Calculated properties

Q: What does HISS give for Ga9Mn3Y (C2/m) (fixed YMn3Al9 cell)?
A: The density of electronic states g(E) within roughly 0.4 eV on either side of the Fermi level is 0.285 states/eV per atom, the spin polarization near E_F is -24.01 % and the largest atomic spin magnetic moment is 3.681 Bohr magnetons.

Q: What does r2SCAN meta-GGA give for K4NaLiB2P4 (Cm)?
A: The threshold energy for strong absorption (10 per micrometer) is 2.656 eV, the 589 nm reflectivity is 20.34 %, the refractive index n (λ = 589 nm) is 2.643, the optical constant k at λ = 589 nm is 0.000, the refractive index n (λ = 193 nm) is 1.721 and the optical constant k at λ = 193 nm is 1.196.

Task: estimate the r2SCAN meta-GGA result for NiNbSi (Imma).
Answer: E_f -0.69 eV/atom

Q: What does PET-MAD-S 1.6 (machine-learned potential) give for Sc2GeO4 (R-3m)?
A: The cell volume per atom is 12.9 A^3/atom.